Simulation summary

epsilon-InSe (P-6m2), sheet, 2 layers; PBEsol+D3(BJ); ionization potential: 5.62 eV
(0001)-oriented α-quartz beryllium fluoride surface (P3121, #152), 7.0 Å film; HSE06@PBE; computed min. direct gap: 9.463 eV
Cu2InAlO4 (P2/m), neutral Cu vacancy (site 1 of 2), 32-atom cell, from the pure elements; PET-OMAD-S (machine-learned potential); defect formation energy: 0.76 eV
AuCu3-type ScIn3 (Pm-3m); LDA+SOC (remark: doubtful); electronic DOS in a window of about ±0.2 eV centered on the Fermi energy: 0.516 states/eV per atom; mean Fermi speed: 5.604 10⁵ m/s
Pt2Mo-type VNi2 (Immm), (010) surface, 7.0 Å film; LDA; computed band gap E_g: 0.00 eV
TiMnO3-II, V_Mn^×, 40-atom cell; WC; computed gap between the highest occupied and lowest unoccupied levels: 0.153 eV
face-centered cubic cobalt, Sn_Co, 1 in 27; WC; electronic DOS in a window of about ±0.4 eV centered on the Fermi energy: 1.138 states/eV per atom; spin polarisation in the vicinity of the Fermi level: -63.68 %; highest spin magnetic moment among all atomic sites: 1.725 Bohr magnetons
(0 1 0)-oriented monoclinic niobium ditelluride surface, 5.4 Å film; MACE-MPA-0 (machine-learned potential); surface energy: 0.51 J m⁻²
ordered Cd0.5Zn0.5Se (R3m, #160); Stillinger-Weber (force field); V/N: 25.1 Å³ per atom
FeB-type hafnium monosilicide, V_Si^×, 32-atom cell; PBEsol; electronic DOS in a window of about ±0.4 eV centered on the Fermi energy: 0.406 states/eV per atom
AlB3P4 (P-43m, #215); SevenNet-l3i5 (machine-learned potential); Hill shear modulus: 85.29 GPa; isotropic Young's modulus in the Voigt–Reuss–Hill (VRH) scheme: 222.1 GPa; mixing enthalpy with respect to F-43m BP and F-43m AlP: 155.8 meV/atom; Voigt-Reuss-Hill Poisson ratio ν_VRH: 0.302; theoretical Vickers hardness (H_v, empirical model): 12.88 GPa; longitudinal acoustic velocity (polycrystalline average): 10.11 km s⁻¹
Pt2AgCu3 (Amm2, #38); PBEsol; lattice parameter a: 3.828 Å; lattice parameter b: 3.692 Å; lattice parameter c: 11.56 Å; ρ: 13.99 g/cm3; mean nearest-neighbour distance: 2.651 Å; shortest interatomic distance: 2.636 Å
InGaAl2O6 (R3), neutral In vacancy, 40-atom cell; r2SCAN; computed largest energy gap near the Fermi level: 3.167 eV; computed gap between the highest occupied and lowest unoccupied levels: 0.137 eV
ordered CdIBr0.5Cl0.5, freestanding sheet; r2SCAN+D3(BJ); ionization potential: 6.72 eV
Lu2Al2GeSi (Imm2), (100) surface, 7.9 Å film; RPBE+D3; electronic DOS in a window of about ±0.2 eV centered on the Fermi energy: 0.442 states/eV per atom
(0 0 1)-oriented calcium fluoride surface (Pnma, #62), 7.0 Å film; PBE; electron affinity (EA): 1.17 eV